Simulation summary

Crystal, System, Theory, Remark, Result
clean (11̄02) facet of α-phase Al₂O₃, "ordered monolayer of the phosphonic acid C10H6F17O3P (R-PO(OH)2 → RPO3H* + H*, R = 1H,1H,2H,2H-perfluorodecyl, H* on a surface anion)", rev-vdW-DF2, "not checked against measurements; a small difference, which magnifies errors; at one density or more, protons moved, so the layer isn't quite the equation's product", "incremental reaction energy per added molecule (2.05 → 2.74 nm⁻², negative if exothermic) -4.7 eV; incremental reaction energy per added molecule (2.74 → 3.08 nm⁻², negative if exothermic) -4.5 eV"
bare MgO(100), "ordered monolayer of the amine C8H19N (R-NH2 → RNH2*, R = octyl)", optB88-vdW on rev-vdW-DF2 geometries, "not checked against measurements; a small difference, which magnifies errors", "incremental reaction energy per added molecule (3.25 → 3.79 nm⁻², negative if exothermic) -1.6 eV; incremental reaction energy per added molecule (3.79 → 4.55 nm⁻², negative if exothermic) -1.8 eV"
adsorbate-free Mo(110) surface, "ordered monolayer of the sulfonic acid C6H6O3S (R-SO3H → RSO3* + ½ H2, R = phenyl)", rev-vdW-DF2, "not checked against measurements; a small difference, which magnifies errors", "incremental reaction energy per added molecule (3.58 → 4.09 nm⁻², negative if exothermic) -3.7 eV; incremental reaction energy per added molecule (4.09 → 4.77 nm⁻², negative if exothermic) -3.1 eV"
adsorbate-free Au(111) surface, "ordered monolayer of the thiol C11H22S (R-SH → RS* + ½ H2, R = undec-10-enyl)", BEEF-vdW on rev-vdW-DF2 geometries, "not checked against measurements; without the metal adatoms that real thiolates bind; without the herringbone reconstruction; a small difference, which magnifies errors", "incremental reaction energy per added molecule (3.92 → 4.58 nm⁻², negative if exothermic) -1.0 eV; incremental reaction energy per added molecule (4.58 → 5.49 nm⁻², negative if exothermic) 1.4 eV"
pristine RuAl(110), "ordered monolayer of the alcohol C10H5F17O (R-OH → RO* + ½ H2, R = 1H,1H,2H,2H-perfluorodecyl)", rev-vdW-DF2, "not checked against measurements; r2SCAN+rVV10's magnetism here may be an artefact; a small difference, which magnifies errors", "incremental reaction energy per added molecule (2.28 → 2.66 nm⁻², negative if exothermic) -1.7 eV; incremental reaction energy per added molecule (2.66 → 3.19 nm⁻², negative if exothermic) -1.9 eV"
adsorbate-free Ru(0001) surface, "ordered monolayer of C6H6O (R-OH → RO* + ½ H2, R = phenyl)", BEEF-vdW on rev-vdW-DF2 geometries, "not checked against measurements; a small difference, which magnifies errors; at one density or more, a ring has leant over, and binds through its carbons", "incremental reaction energy per added molecule (3.17 → 3.97 nm⁻², negative if exothermic) -2.5 eV; incremental reaction energy per added molecule (3.97 → 4.54 nm⁻², negative if exothermic) 2.7 eV"
adsorbate-free Ir(111) surface, "ordered monolayer of the amine C6H7N (R-NH2 → RNH2*, R = phenyl)", optB88-vdW on rev-vdW-DF2 geometries, "not checked against measurements; a thicker slab probably binds a little more strongly; a small difference, which magnifies errors; at one density or more, not every molecule is bonded to the surface", "incremental reaction energy per added molecule (3.93 → 4.49 nm⁻², negative if exothermic) -0.8 eV; incremental reaction energy per added molecule (4.49 → 5.24 nm⁻², negative if exothermic) -0.2 eV"
"bare tetragonal SrTiO3(001), SrO-ended", "ordered monolayer of the phosphonic acid C4H11O3P (R-PO(OH)2 → RPO3H* + H*, R = butyl, H* on a surface anion)", optB88-vdW on rev-vdW-DF2 geometries, "not checked against measurements; a small difference, which magnifies errors; at one density or more, protons moved, so the layer isn't quite the equation's product; at one density or more, includes a rearrangement of the surface", "incremental reaction energy per added molecule (2.20 → 3.30 nm⁻², negative if exothermic) -2.4 eV"
pristine GaN(101̄0), "ordered monolayer of the sulfonic acid C6H6O3S (R-SO3H → RSO3* + H*, R = phenyl, H* on a surface anion)", optB88-vdW on rev-vdW-DF2 geometries, "not checked against measurements; a small difference, which magnifies errors", "incremental reaction energy per added molecule (2.43 → 3.04 nm⁻², negative if exothermic) -4.3 eV; incremental reaction energy per added molecule (3.04 → 4.06 nm⁻², negative if exothermic) -3.0 eV"
pristine NiAl(110), "ordered monolayer of the phosphonic acid C12H27O3P (R-PO(OH)2 → RPO3H* + ½ H2, R = dodecyl)", r²SCAN+rVV10 on rev-vdW-DF2 geometries, "not checked against measurements; a small difference, which magnifies errors", "incremental reaction energy per added molecule (3.46 → 4.33 nm⁻², negative if exothermic) -3.8 eV"
bare monoclinic ZrO2(-111), "ordered monolayer of the phosphonic acid C6H2F5O3P (R-PO(OH)2 → RPO3H* + H*, R = pentafluorophenyl, H* on a surface anion)", r²SCAN+rVV10 on rev-vdW-DF2 geometries, "not checked against measurements; a small difference, which magnifies errors; at one density or more, protons moved, so the layer isn't quite the equation's product", "incremental reaction energy per added molecule (2.25 → 3.38 nm⁻², negative if exothermic) -3.0 eV"
adsorbate-free Rh(111) surface, "ordered monolayer of the alkyne C10H18 (R-C≡CH → RCC* + ½ H2, R = octyl)", optB88-vdW on rev-vdW-DF2 geometries, "not checked against measurements; a small difference, which magnifies errors", "incremental reaction energy per added molecule (4.02 → 4.60 nm⁻², negative if exothermic) -2.7 eV; incremental reaction energy per added molecule (4.60 → 5.36 nm⁻², negative if exothermic) -2.3 eV"